Computed values

According to rev-vdW-DF2, solid Ga(C13H25N2)(Me)2 (C13H25N2 has SMILES CC(=CC(C)=NC(C)(C)C)[N-]C(C)(C)C) (molecular crystal, space group Fdd2, 2 formula units per primitive cell, hypothetical packing copied from the Al analogue) has a mean Ga-N bond length of 2.020 Å, a mean Ga-C bond length of 2.003 Å, a shortest intermolecular C-H contact of 2.75 Å, a shortest intermolecular H-H contact of 2.24 Å and a shortest intermolecular C-C contact of 3.55 Å.